{"formula": "Mg4STeSe2", "sg": "Amm2", "xc": "LDA+SOC", "formation energy [eV per atom]": -1.2}
{"formula": "Mn₂InGa", "sg": "No. 123", "xc": "PBEsol", "magnetic moment [μB per atom]": 1.3}
{"formula": "LaAuCu2", "sg": "R3m", "xc": "revTPSS", "remark": "doubtful: it includes the strain energy of another functional's geometry", "formation energy [eV per atom]": -0.3}
{"formula": "AlInGa₄P₄Sb₂", "sg": "No. 5", "xc": "HSE06", "mean distance from In to its 4 nearest neighbours [Å]": 2.642, "mean distance from Al to its 4 nearest neighbours [Å]": 2.503}
{"formula": "Mg₂HgZnS₄", "sg": "No. 115", "xc": "BEEF-vdW", "formation energy [eV per atom]": -1.0}
{"formula": "V₈Rh", "sg": "No. 139", "xc": "r2SCAN", "remark": "without LO-TO splitting", "highest zone-center phonon [cm⁻¹]": 330}
{"formula": "RbLaHgBr₆", "sg": "No. 149", "case": "at p = 1 GPa", "xc": "LAK", "volume [Å³ per atom]": 37}
{"formula": "RaS", "sg": "No. 194", "xc": "r2SCAN", "mean electronic relative permittivity": 4.420, "long-wavelength refractive index (mean over directions)": 2.102, "birefringence (extraordinary less ordinary index)": 0.118}
{"formula": "VWP₂", "sg": "No. 44", "xc": "PBEsol", "bulk modulus [GPa]": 226}
{"formula": "Nb₁₀CoRh", "sg": "No. 12", "case": "+1.5% (100) biaxial strain", "xc": "PET-OMat-S (machine-learned potential)", "lowest optical phonon at the zone centre (negative if imaginary) [cm⁻¹]": 20.56}
{"formula": "Zr₂Co₂Sn", "sg": "No. 65", "xc": "SOGGA", "formation energy [eV per atom]": -0.5}
{"formula": "BaSrY₂Se₆", "sg": "No. 8", "xc": "r2SCAN", "hole mass (harmonic mean over directions) [m_e]": 0.786}